Relaxed structures from a DFT study of a Si dangling bond (backed by two Si and one O) near the interface of SiO2 on Si(001)

They can include metastable forms and reference structures, such as a clean host or a free molecule. Learned potentials proposed many of the starting structures, and made any amorphous part.

A reaction's end (H9NO86Si166), relaxed in r2SCAN:
262
Lattice="12.1738 0 0 0 12.1738 0 -0.3008 0.1299 29.8115" pbc="T T T"
O 5.979 6.075 0.096
Si 9.368 11.254 0.103
O 3.819 1.39 0.208
Si 2.47 8.952 0.398
Si 2.268 0.926 0.534
O 10.425 10.091 0.472
Si 4.49 5.557 0.632
Si 11.736 7.68 0.627
Si 7.123 10.57 0.621
Si 5.297 1.923 0.694
Si 11.916 3.912 0.725
Si 7.468 6.623 0.662
Si 9.567 3.287 0.885
O 9.886 0.307 1.008
Si 2.329 10.984 1.675
Si 3.526 7.344 1.82
Si 6.121 0.081 1.919
Si 1.122 2.436 1.943
Si 7.21 8.593 1.925
Si 10.914 9.434 1.917
Si 8.42 4.97 2.026
Si 12.109 5.871 1.978
Si 4.827 3.74 2.063
Si 9.668 1.398 2.212
Si 4.179 11.562 3.142
Si 5.332 8.013 3.236
Si 0.521 10.42 3.158
Si 2.925 3.143 3.309
Si 1.771 6.643 3.255
Si 9.046 9.096 3.325
Si 7.811 0.692 3.429
Si 11.587 1.786 3.444
Si 6.649 4.288 3.403
Si 10.253 5.557 3.38
Si 1.129 8.552 4.538
Si 3.55 1.223 4.558
Si 5.997 6.182 4.637
Si 4.756 9.806 4.625
Si 10.88 3.682 4.689
Si 2.369 4.92 4.718
Si 8.446 10.964 4.665
Si -0.044 12.112 4.718
Si 7.208 2.485 4.783
Si 9.656 7.346 4.755
Si 1.783 0.611 6.014
Si 5.335 1.837 6.016
Si 0.524 4.308 6.043
Si 4.205 5.531 6.035
Si 11.525 7.973 6.015
Si 2.933 9.158 5.969
Si 6.598 10.371 6.008
Si 10.265 11.559 6.043
Si 9.068 3.075 6.075
Si 7.804 6.738 6.055
Si 9.671 1.231 7.395
Si 1.144 2.457 7.365
Si 4.778 3.679 7.379
Si 8.43 4.905 7.41
Si -0.072 6.138 7.388
Si 3.568 7.356 7.375
Si 7.206 8.561 7.406
Si 10.88 9.758 7.415
Si 2.359 10.967 7.378
Si 5.987 12.197 7.376
Si 7.824 0.64 8.732
Si 11.495 1.859 8.741
Si 2.957 3.08 8.738
Si 10.271 5.524 8.747
Si 1.754 6.728 8.746
Si 4.173 11.575 8.745
Si 6.601 4.274 8.756
Si 5.389 7.941 8.765
Si 9.043 9.146 8.77
Si 0.531 10.395 8.755
Si -0.076 0.054 10.116
Si 3.561 1.247 10.091
Si 7.232 2.46 10.113
Si 10.896 3.694 10.105
Si 2.371 4.9 10.111
Si 5.986 6.095 10.131
Si 9.636 7.306 10.134
Si 1.122 8.55 10.092
Si 4.785 9.767 10.116
Si 8.433 10.998 10.1
Si 5.391 1.846 11.446
Si 2.947 9.139 11.443
Si 1.745 0.663 11.482
Si 9.061 3.104 11.466
Si 0.566 4.278 11.473
Si 4.168 5.496 11.519
Si 7.813 6.68 11.508
Si 11.477 7.926 11.459
Si 6.609 10.396 11.463
Si 10.257 11.626 11.455
Si 9.677 1.297 12.821
Si 4.804 3.638 12.85
Si -0.036 6.102 12.813
Si 7.185 8.549 12.791
Si 10.829 9.767 12.77
Si 2.331 10.963 12.77
Si 5.993 12.223 12.83
Si 1.184 2.484 12.894
Si 8.442 4.865 12.92
Si 3.529 7.349 12.854
Si 8.989 9.196 14.125
Si 0.498 10.325 14.092
Si 4.136 11.555 14.137
Si 7.828 0.746 14.162
Si 11.492 1.9 14.214
Si 10.353 5.509 14.191
Si 5.369 7.98 14.169
Si 3.049 3.013 14.29
Si 6.574 4.226 14.282
Si 1.735 6.696 14.253
Si 9.716 7.398 15.444
Si 8.366 11.065 15.442
Si -0.102 12.152 15.423
Si 5.969 6.165 15.495
Si 3.587 1.104 15.636
Si 10.919 3.707 15.642
Si 2.505 4.893 15.607
Si 1.052 8.547 15.562
Si 4.77 9.784 15.556
Si 7.148 2.391 15.749
Si 7.935 6.59 16.658
Si 10.278 11.435 16.728
Si 1.77 0.106 16.817
Si 2.828 9.356 16.83
Si 6.437 10.928 16.784
Si 8.883 3.551 16.894
Si 0.681 4.318 16.926
Si 11.253 8.46 16.888
Si 5.538 1.053 17.004
Si 4.302 5.577 17.03
O 8.277 5.059 17.133
O 10.734 9.955 17.272
O 2.319 10.825 17.336
O 0.387 5.778 17.591
H 4.794 4.351 17.73
H 10.038 0.146 17.901
O 7.834 7.621 17.918
O 1.252 0.766 18.215
O 1.049 3.355 18.196
O 3.062 8.427 18.176
O 6.881 10.159 18.178
O 9.222 3.105 18.437
O 11.36 7.847 18.405
Si 4.137 7.305 18.672
Si 11.698 6.334 18.836
Si 7.025 8.679 18.826
O 10.341 5.483 18.96
O 5.53 8.081 18.985
Si 1.583 2.097 19.055
Si 4.62 1.359 19.21
O 3.195 2.18 19.248
Si 9.657 4.164 19.595
O 4.371 12.029 19.814
H 11.396 9.658 19.935
O 5.622 2.166 20.198
O 0.396 6.28 20.174
O 3.7 6.722 20.15
O 7.844 8.823 20.205
O 8.393 4.65 20.445
O 0.781 1.99 20.459
O 10.776 3.461 20.489
H 11.709 11.154 20.486
H 2.159 11.05 20.552
O 6.061 5.734 20.802
N 11.6 10.19 20.774
Si 3.484 11.406 21.048
O 10.574 0.913 21.118
O 8.008 1.514 21.076
H 2.379 7.923 21.115
H 0.333 9.872 21.096
O 8.663 11.181 21.119
Si 11.528 2.231 21.185
Si 4.696 6.36 21.404
Si 6.555 2.054 21.516
Si 7.263 4.944 21.538
Si 8.121 9.716 21.53
Si 9.1 0.46 21.643
Si 0.509 6.888 21.664
O 1.647 8.037 21.733
O 4.188 10.097 21.683
O 6.719 3.54 22.138
O 11.273 7.537 22.077
O 3.361 0.363 22.203
O 5.045 7.705 22.213
O 3.998 5.245 22.337
O 6.707 9.83 22.301
O 9.163 9.03 22.53
O 5.875 1.083 22.632
O 0.827 5.632 22.63
Si 5.229 9.267 22.59
O 11.764 2.673 22.721
O 7.773 5.864 22.769
Si 4.352 1.14 23.21
O 3.913 2.688 23.177
O 9.972 4.607 23.209
Si 10.38 8.245 23.209
O 9.028 0.55 23.259
Si 3.886 4.232 23.597
Si 10.991 3.533 23.856
Si 8.95 5.68 23.869
O 9.714 7.072 24.133
Si 1.091 5.293 24.18
O 11.301 9.149 24.196
O 4.98 9.441 24.191
O 2.468 4.484 24.318
O 11.305 0.262 24.446
Si 9.85 0.948 24.582
O 4.262 0.451 24.68
O 10.085 2.539 24.748
O -0.09 4.329 24.744
O 5.057 4.518 24.685
O 1.708 12.008 24.945
O 1.154 6.669 25.009
O 4.809 7.059 25.128
O 8.378 5.114 25.262
Si 5.439 8.514 25.444
O 7.066 8.498 25.589
Si 0.229 12.168 25.587
Si 11.188 9.383 25.804
Si 3.094 12.281 25.751
O 9.072 0.449 25.885
Si 4.952 5.629 25.861
O 9.596 9.439 26.073
O -0.234 10.756 26.271
Si 1.124 7.379 26.46
O 2.27 8.522 26.49
O 0.322 1.323 26.554
O 11.871 8.141 26.613
Si 8.083 9.268 26.598
O 2.919 1.399 26.723
Si 7.748 5.077 26.741
O 3.308 11.008 26.72
O 3.681 5.262 26.768
O 6.283 5.758 26.757
O 7.462 10.753 26.802
O 4.826 8.982 26.874
O 7.452 3.555 27.179
Si 3.328 9.482 27.246
Si 8.284 12.097 27.171
Si 1.564 1.932 27.447
O 1.755 3.553 27.607
O 1.381 6.21 27.574
O 7.272 1.035 27.745
Si 2.476 5.013 27.804
O 8.739 5.87 27.756
O 8.185 8.471 28.001
Si 7.286 2.514 28.394
O 9.329 11.733 28.351
Si 8.745 7.154 28.778
O 3.023 9.384 28.836
O 1.276 1.215 28.875
H -0.157 4.281 29.128
O 5.895 2.609 29.236
H 6.035 10.483 29.189
O 8.564 2.794 29.339
O 3.154 5.164 29.272
O 10.274 7.423 29.315
O 0.674 8.458 29.808

A reaction's end (H9NO86Si166), relaxed in r2SCAN:
262
Lattice="12.1738 0 0 0 12.1738 0 -0.3008 0.1299 29.8115" pbc="T T T"
O 0.978 8.324 0.001
O 5.983 6.069 0.101
Si 9.367 11.242 0.122
O 3.82 1.384 0.211
Si 2.472 8.947 0.408
Si 2.27 0.92 0.542
O 10.426 10.081 0.484
Si 4.494 5.552 0.638
Si 11.739 7.673 0.632
Si 7.122 10.561 0.632
Si 5.298 1.919 0.699
Si 11.918 3.902 0.729
Si 7.469 6.617 0.674
Si 9.57 3.28 0.893
O 9.889 0.298 1.018
Si 2.331 10.978 1.683
Si 3.528 7.337 1.826
Si 6.121 0.076 1.924
Si 1.124 2.429 1.95
Si 7.21 8.585 1.936
Si 10.918 9.424 1.928
Si 8.423 4.962 2.032
Si 12.112 5.862 1.979
Si 4.828 3.734 2.068
Si 9.67 1.391 2.221
Si 4.182 11.556 3.147
Si 5.333 8.005 3.243
Si 0.524 10.412 3.165
Si 2.927 3.136 3.314
Si 1.773 6.635 3.258
Si 9.049 9.087 3.332
Si 7.812 0.683 3.433
Si 11.59 1.777 3.45
Si 6.652 4.279 3.407
Si 10.258 5.549 3.382
Si 1.132 8.543 4.542
Si 3.552 1.215 4.561
Si 6 6.173 4.64
Si 4.759 9.799 4.629
Si 10.883 3.673 4.691
Si 2.371 4.911 4.721
Si 8.449 10.956 4.668
Si -0.042 12.103 4.723
Si 7.21 2.477 4.785
Si 9.66 7.335 4.757
Si 1.786 0.602 6.017
Si 5.338 1.828 6.019
Si 0.527 4.299 6.044
Si 4.209 5.522 6.036
Si 11.529 7.963 6.017
Si 2.937 9.149 5.971
Si 6.602 10.362 6.01
Si 10.267 11.549 6.046
Si 9.07 3.065 6.075
Si 7.809 6.727 6.055
Si 9.673 1.222 7.395
Si 1.146 2.447 7.366
Si 4.781 3.67 7.379
Si 8.433 4.894 7.409
Si -0.069 6.127 7.388
Si 3.574 7.346 7.375
Si 7.214 8.55 7.404
Si 10.883 9.747 7.416
Si 2.362 10.957 7.38
Si 5.991 12.188 7.376
Si 7.827 0.629 8.732
Si 11.497 1.849 8.74
Si 2.96 3.07 8.735
Si 10.273 5.512 8.744
Si 1.758 6.717 8.742
Si 4.178 11.564 8.744
Si 6.605 4.263 8.755
Si 5.399 7.927 8.76
Si 9.047 9.135 8.771
Si 0.534 10.383 8.756
Si -0.074 0.044 10.113
Si 3.565 1.238 10.087
Si 7.235 2.449 10.111
Si 10.897 3.684 10.103
Si 2.375 4.89 10.106
Si 5.994 6.083 10.13
Si 9.639 7.292 10.132
Si 1.124 8.535 10.089
Si 4.797 9.753 10.105
Si 8.439 10.988 10.099
Si 5.393 1.837 11.443
Si 2.961 9.119 11.424
Si 1.748 0.653 11.474
Si 9.063 3.092 11.465
Si 0.568 4.271 11.465
Si 4.174 5.482 11.512
Si 7.82 6.666 11.51
Si 11.479 7.909 11.456
Si 6.614 10.385 11.46
Si 10.262 11.616 11.454
Si 2.349 10.944 12.739
Si 9.682 1.287 12.821
Si 4.808 3.629 12.848
Si -0.037 6.085 12.816
Si 3.534 7.332 12.844
Si 7.194 8.539 12.788
Si 10.834 9.751 12.762
Si 5.999 12.216 12.824
Si 1.181 2.478 12.882
Si 8.446 4.849 12.922
Si 8.994 9.189 14.124
Si 0.53 10.29 14.053
Si 4.137 11.546 14.119
Si 7.83 0.736 14.16
Si 11.502 1.886 14.209
Si 10.357 5.481 14.2
Si 1.742 6.683 14.246
Si 5.372 7.964 14.158
Si 3.042 3.009 14.277
Si 6.577 4.213 14.285
Si 9.72 7.382 15.431
Si 8.373 11.061 15.444
Si -0.067 12.113 15.36
Si 5.973 6.156 15.493
Si 4.761 9.769 15.533
Si 3.576 1.099 15.611
Si 2.5 4.881 15.605
Si 1.059 8.531 15.551
Si 10.918 3.675 15.661
Si 7.147 2.376 15.753
Si 7.942 6.583 16.653
Si 10.322 11.438 16.667
Si 1.769 0.097 16.789
Si 2.827 9.354 16.82
Si 6.422 10.911 16.752
Si 8.88 3.531 16.915
Si 0.679 4.314 16.936
Si 11.254 8.445 16.871
Si 5.512 1.034 16.979
Si 4.301 5.568 17.022
O 8.291 5.055 17.116
O 10.729 9.942 17.203
O 2.325 10.825 17.33
O 0.379 5.771 17.601
H 4.792 4.347 17.731
N 10.196 0.453 17.869
O 7.842 7.604 17.926
O 1.238 0.78 18.18
O 1.063 3.365 18.215
O 3.068 8.428 18.167
O 6.862 10.137 18.151
H 11.045 0.757 18.322
O 11.352 7.85 18.392
H 9.402 0.552 18.478
O 9.156 3.137 18.485
Si 4.135 7.298 18.66
Si 11.7 6.348 18.843
Si 7.021 8.666 18.815
H 7.566 0.75 18.885
O 10.349 5.489 19.002
O 5.531 8.064 18.984
H 7.572 12.187 18.98
Si 1.588 2.09 19.051
Si 4.62 1.334 19.202
O 3.196 2.16 19.26
Si 9.647 4.179 19.629
O 4.358 12.012 19.818
O 3.693 6.721 20.139
O 5.647 2.128 20.184
O 0.412 6.325 20.176
O 7.831 8.847 20.201
O 0.768 1.964 20.447
O 10.761 3.427 20.492
O 8.404 4.676 20.504
H 2.142 11.02 20.571
O 6.057 5.756 20.806
H 2.395 7.974 21.087
O 8.665 11.194 21.132
Si 3.468 11.397 21.054
O 10.579 0.89 21.174
O 8.027 1.556 21.169
Si 11.532 2.216 21.199
Si 4.679 6.368 21.399
Si 6.539 2.064 21.535
Si 8.112 9.723 21.532
Si 7.241 4.959 21.559
Si 9.098 0.466 21.698
Si 0.533 6.942 21.661
O 4.201 10.108 21.698
O 1.708 8.043 21.758
O 6.665 3.558 22.138
O 11.312 7.647 22.054
O 3.339 0.362 22.203
O 5.029 7.708 22.219
O 3.985 5.244 22.324
O 6.717 9.811 22.331
O 9.215 9.076 22.499
O 5.852 1.089 22.641
O 0.779 5.677 22.641
Si 5.224 9.264 22.605
O 11.781 2.685 22.725
O 7.74 5.866 22.806
Si 4.326 1.142 23.212
O 3.881 2.689 23.175
O 9.957 4.602 23.201
Si 10.391 8.257 23.217
O 9.021 0.5 23.311
Si 3.865 4.236 23.587
Si 10.988 3.538 23.853
Si 8.944 5.675 23.872
O 9.72 7.07 24.103
Si 1.071 5.317 24.18
O 11.294 9.161 24.219
O 4.979 9.438 24.205
O 2.445 4.502 24.3
O 11.311 0.262 24.463
Si 9.856 0.944 24.612
O 4.248 0.453 24.682
O 10.082 2.538 24.737
O -0.108 4.349 24.745
O 5.038 4.515 24.675
O 1.146 6.683 25.024
O 1.705 11.995 24.969
O 4.806 7.055 25.132
O 8.402 5.12 25.279
Si 5.437 8.508 25.456
O 7.064 8.493 25.601
Si 0.229 12.167 25.61
Si 11.183 9.386 25.831
Si 3.095 12.278 25.766
O 9.092 0.463 25.927
Si 4.945 5.621 25.857
O 9.59 9.431 26.089
O -0.245 10.761 26.299
Si 1.123 7.385 26.477
O 2.267 8.53 26.504
O 0.321 1.328 26.566
O 11.868 8.144 26.633
Si 8.076 9.266 26.614
O 2.918 1.399 26.734
O 6.28 5.742 26.748
O 3.323 11.009 26.734
Si 7.75 5.073 26.75
O 3.675 5.256 26.766
O 7.461 10.755 26.803
O 4.826 8.972 26.887
O 7.459 3.549 27.184
Si 8.282 12.094 27.192
Si 3.332 9.482 27.26
Si 1.565 1.933 27.46
O 1.753 3.553 27.616
O 1.384 6.212 27.585
O 7.266 1.029 27.761
Si 2.477 5.012 27.811
O 8.73 5.872 27.769
O 8.176 8.473 28.017
Si 7.286 2.512 28.404
O 9.323 11.717 28.369
Si 8.742 7.155 28.793
O 3.028 9.384 28.848
O 1.277 1.21 28.884
H -0.157 4.269 29.131
O 5.894 2.612 29.242
H 6.041 10.474 29.196
O 8.566 2.787 29.346
O 3.16 5.161 29.274
O 10.274 7.423 29.32

A reaction's end (H9NO86Si166), relaxed in r2SCAN:
262
Lattice="12.1738 0 0 0 12.1738 0 -0.3008 0.1299 29.8115" pbc="T T T"
O 0.977 8.327 0
O 5.981 6.073 0.099
Si 9.37 11.252 0.107
O 3.821 1.388 0.212
Si 2.472 8.951 0.401
Si 2.27 0.925 0.537
O 10.427 10.09 0.475
Si 4.492 5.556 0.635
Si 11.739 7.678 0.63
Si 7.125 10.569 0.624
Si 5.299 1.922 0.697
Si 11.918 3.911 0.728
Si 7.47 6.622 0.665
Si 9.569 3.285 0.889
O 9.888 0.305 1.012
Si 2.331 10.983 1.679
Si 3.528 7.342 1.824
Si 6.123 0.079 1.923
Si 1.124 2.435 1.947
Si 7.212 8.591 1.928
Si 10.916 9.433 1.92
Si 8.422 4.968 2.029
Si 12.111 5.869 1.981
Si 4.829 3.738 2.066
Si 9.67 1.397 2.216
Si 4.181 11.561 3.145
Si 5.335 8.011 3.239
Si 0.523 10.419 3.162
Si 2.927 3.142 3.313
Si 1.773 6.642 3.258
Si 9.048 9.095 3.328
Si 7.813 0.69 3.432
Si 11.589 1.784 3.447
Si 6.651 4.287 3.406
Si 10.255 5.556 3.383
Si 1.131 8.55 4.542
Si 3.552 1.221 4.561
Si 5.999 6.18 4.641
Si 4.758 9.805 4.629
Si 10.882 3.68 4.692
Si 2.371 4.918 4.722
Si 8.448 10.962 4.668
Si -0.043 12.111 4.721
Si 7.21 2.484 4.786
Si 9.658 7.344 4.758
Si 1.785 0.61 6.018
Si 5.337 1.836 6.02
Si 0.526 4.307 6.047
Si 4.207 5.53 6.039
Si 11.527 7.972 6.019
Si 2.935 9.157 5.972
Si 6.6 10.37 6.011
Si 10.267 11.557 6.046
Si 9.069 3.073 6.078
Si 7.806 6.737 6.059
Si 9.672 1.229 7.398
Si 1.146 2.455 7.369
Si 4.78 3.677 7.382
Si 8.432 4.904 7.414
Si -0.07 6.136 7.392
Si 3.57 7.354 7.379
Si 7.208 8.56 7.41
Si 10.882 9.756 7.419
Si 2.361 10.966 7.381
Si 5.989 12.196 7.379
Si 7.825 0.638 8.735
Si 11.496 1.857 8.745
Si 2.959 3.079 8.741
Si 1.755 6.726 8.749
Si 4.175 11.573 8.749
Si 6.603 4.272 8.759
Si 10.273 5.522 8.75
Si 5.391 7.939 8.768
Si 9.045 9.145 8.773
Si 0.533 10.394 8.759
Si -0.074 0.053 10.119
Si 3.563 1.246 10.094
Si 7.234 2.458 10.116
Si 10.898 3.693 10.109
Si 2.372 4.899 10.114
Si 5.987 6.093 10.134
Si 9.638 7.305 10.138
Si 1.124 8.548 10.095
Si 4.786 9.765 10.119
Si 8.435 10.996 10.103
Si 5.392 1.844 11.45
Si 2.948 9.138 11.446
Si 1.746 0.661 11.485
Si 9.062 3.102 11.47
Si 0.567 4.276 11.476
Si 4.169 5.494 11.522
Si 7.815 6.678 11.512
Si 11.479 7.925 11.462
Si 6.61 10.395 11.466
Si 10.259 11.624 11.458
Si 9.679 1.295 12.824
Si -0.035 6.1 12.816
Si 7.187 8.547 12.795
Si 10.831 9.765 12.774
Si 2.332 10.961 12.773
Si 5.994 12.222 12.834
Si 1.185 2.483 12.898
Si 4.806 3.636 12.853
Si 8.444 4.864 12.924
Si 3.531 7.347 12.857
Si 8.99 9.194 14.128
Si 0.499 10.324 14.095
Si 4.138 11.553 14.14
Si 7.829 0.744 14.166
Si 11.493 1.899 14.217
Si 10.355 5.507 14.195
Si 5.37 7.979 14.173
Si 3.05 3.011 14.293
Si 6.575 4.225 14.285
Si 1.737 6.695 14.256
Si 9.717 7.397 15.447
Si 8.368 11.063 15.446
Si -0.101 12.15 15.427
Si 5.97 6.163 15.499
Si 3.588 1.102 15.639
Si 10.92 3.705 15.645
Si 2.506 4.891 15.61
Si 1.053 8.546 15.565
Si 4.771 9.782 15.56
Si 7.149 2.389 15.752
Si 7.936 6.588 16.661
Si 10.28 11.434 16.732
Si 1.771 0.104 16.82
Si 2.829 9.354 16.834
Si 6.438 10.927 16.787
Si 8.884 3.549 16.898
Si 0.683 4.317 16.929
Si 11.254 8.458 16.892
Si 5.54 1.051 17.007
Si 4.303 5.575 17.034
O 8.278 5.058 17.136
O 10.735 9.953 17.275
O 2.321 10.823 17.339
O 0.389 5.776 17.593
H 4.794 4.35 17.734
H 10.039 0.144 17.905
O 7.835 7.62 17.922
O 1.254 0.765 18.218
O 1.051 3.354 18.2
O 3.063 8.426 18.18
O 6.882 10.158 18.182
O 9.223 3.103 18.44
O 11.361 7.845 18.409
Si 4.138 7.304 18.676
Si 11.7 6.332 18.839
Si 7.026 8.677 18.829
O 10.342 5.481 18.963
O 5.531 8.08 18.989
Si 1.585 2.096 19.058
Si 4.622 1.357 19.213
O 3.197 2.179 19.252
Si 9.659 4.163 19.598
O 4.372 12.028 19.817
H 11.374 9.67 19.942
O 5.624 2.164 20.201
O 0.398 6.277 20.177
O 3.702 6.721 20.154
O 7.845 8.822 20.208
O 8.394 4.649 20.448
O 0.783 1.989 20.462
O 10.777 3.459 20.492
H 11.719 11.153 20.507
H 2.161 11.046 20.557
O 6.063 5.733 20.805
N 11.607 10.186 20.784
O 10.577 0.911 21.122
O 8.01 1.511 21.079
H 2.379 7.924 21.115
H 0.345 9.852 21.075
O 8.668 11.178 21.122
Si 3.486 11.405 21.051
Si 11.53 2.23 21.188
Si 4.697 6.36 21.408
Si 6.557 2.052 21.519
Si 7.265 4.943 21.541
Si 8.123 9.714 21.533
Si 9.103 0.458 21.646
Si 0.511 6.886 21.667
O 1.647 8.037 21.734
O 4.191 10.096 21.688
O 6.721 3.538 22.141
O 11.274 7.532 22.081
O 3.362 0.363 22.206
O 5.048 7.705 22.217
O 4 5.245 22.342
O 6.71 9.83 22.305
O 9.166 9.028 22.532
O 5.877 1.081 22.635
O 0.832 5.63 22.632
Si 5.232 9.266 22.594
O 11.766 2.672 22.724
O 7.774 5.862 22.773
Si 4.354 1.139 23.213
O 3.916 2.687 23.18
O 9.974 4.606 23.212
Si 10.382 8.242 23.212
O 9.03 0.548 23.262
Si 3.889 4.231 23.601
Si 10.993 3.532 23.859
Si 8.951 5.679 23.872
O 9.714 7.071 24.137
Si 1.094 5.292 24.183
O 11.304 9.147 24.199
O 4.983 9.439 24.195
O 2.47 4.482 24.322
O 11.307 0.26 24.449
Si 9.852 0.947 24.586
O 4.264 0.45 24.683
O -0.087 4.329 24.746
O 5.06 4.516 24.689
O 10.087 2.538 24.751
O 1.71 12.007 24.948
O 1.156 6.668 25.012
O 4.811 7.057 25.132
O 8.38 5.112 25.265
Si 5.441 8.512 25.448
O 7.068 8.497 25.593
Si 0.231 12.167 25.59
Si 11.191 9.381 25.807
Si 3.097 12.279 25.755
O 9.074 0.448 25.889
Si 4.954 5.628 25.865
O 9.599 9.438 26.076
O -0.231 10.754 26.274
Si 1.126 7.377 26.463
O 2.273 8.52 26.493
O 0.325 1.321 26.557
O 11.873 8.14 26.616
Si 8.086 9.266 26.602
O 2.921 1.398 26.727
Si 7.751 5.076 26.744
O 3.311 11.007 26.723
O 3.684 5.261 26.772
O 6.286 5.756 26.761
O 7.465 10.751 26.806
O 4.828 8.98 26.878
O 7.454 3.554 27.182
Si 3.33 9.48 27.249
Si 8.286 12.095 27.174
Si 1.567 1.93 27.45
O 1.757 3.551 27.61
O 1.383 6.208 27.576
O 7.274 1.033 27.749
Si 2.478 5.011 27.808
O 8.742 5.868 27.759
O 8.187 8.47 28.004
Si 7.288 2.513 28.398
O 9.331 11.732 28.354
Si 8.747 7.153 28.782
O 3.025 9.383 28.839
O 1.279 1.213 28.878
H -0.154 4.28 29.131
O 5.897 2.607 29.239
H 6.037 10.482 29.193
O 8.566 2.792 29.342
O 3.155 5.163 29.276
O 10.276 7.422 29.319
